First-principles data

Crystal  Symmetry  Case  Method  Result
B4 zinc oxide  -  F_i defect, defect charge of -1  r2SCAN meta-GGA  interatomic distance r between F and its 4th–6th closest O atoms 2.51 Å; bond-stretching force constant k between F and its 4th through 6th closest O atoms 3.8 eV/Å²
β-Ga2O3  C2/m  interstitial F, charge -1  GGA-PBEsol  interatomic distance r between F and its 4th–5th closest O atoms 2.42 Å; bond-stretching force constant k between F and its 4th through 5th closest O atoms 4.4 eV/Å²; distance between F and its 6th closest O neighbour 2.47 Å; bond-stretching force constant k between F and its 6th closest O atom 4.2 eV/Å²
corundum (alumina)  -  F_O defect, net charge -1, off-centre F in the optimised geometry, akin to an interstitial with an adjacent vacancy  r2SCAN meta-GGA  fluorine–oxygen separation (2nd closest O atom neighbouring F or its initial position) 2.26 Å; F–O stretching force constant for the 2nd nearest O atom among the neighbors of F and of its initial site 7.6 eV/Å²; 3rd shortest F–O distance, counting neighbors of F and of its unrelaxed position 2.32 Å; longitudinal spring constant between fluorine and its 3rd nearest oxygen atom among the neighbors of its relaxed and initial positions 5.6 eV/Å²; 3rd shortest F–Al distance, counting neighbors of F and of its unrelaxed position 2.43 Å; longitudinal spring constant between fluorine and its 3rd nearest aluminum atom among the neighbors of its relaxed and initial positions 0.2 eV/Å²